crystal  case  theory  remark  A(¹¹⁹Sn) principal value (smallest in magnitude) [MHz]  intermediate-magnitude principal component of the tin-119 hyperfine interaction [MHz]  largest-magnitude principal value of the ¹¹⁹Sn hyperfine tensor [MHz]
rutile SnO₂  Ni_Sn, charge -2, spin 1, about D2h symmetry, nucleus: Sn with 6 O at 2.01 to 2.09 Å, 3.68 Å from the atom with the most spin, mean of 4 alike  HSE06  the isotropic part lacks core polarization  -36.0  -36.5  -40.8